Simulation summary

1. Si in Fd-3m, As on Si's site at the coherent twin boundary on (111), charge 0, with its carrier, as in a heavily doped crystal: r²SCAN (VASP) relaxation volume Ω_rel in the bulk-like region distant from the fault 0.1 Å^3
2. β-Ga2O3 in C2/m, Ni on Ga's site, in its lowest form at each charge: r²SCAN (remark: not checked against measurements) relaxation volume in charge state -1 with the Fermi level at the valence band maximum 2.4 Å^3, relaxation volume (charge state -1, electron reservoir at the CBM) -4.8 Å^3
3. zincblende silicon carbide, B at the Si position (B(Si)), ground-state structure at each charge state q: r²SCAN (remark: not checked against measurements) Ω_rel at q = 0 -4.4 Å^3, formation energy sensitivity to equibiaxial tensile strain in the (001) plane for the defect with charge 0, ∂E_form/∂ε 83 meV/%, lowest slope of formation energy vs. tensile strain among defect orientations, uniaxial stress along [110], charge 0 27 meV/%, highest slope of formation energy vs. tensile strain among defect orientations, uniaxial stress along [110], charge 0 61 meV/%
4. alpha-gallium nitride, B–F defect pair (B(Ga)–F(N)), ground-state structure at each charge state q: r²SCAN (remark: not checked against measurements) Ω_rel at q = 0 -7.2 Å^3, formation energy sensitivity to equibiaxial tensile strain in the (001) plane for the defect with charge 0, ∂E_form/∂ε 451 meV/%, ∂E_form/∂ε for [100] uniaxial loading with free lateral relaxation, tensile strain positive, charge 0 152 meV/%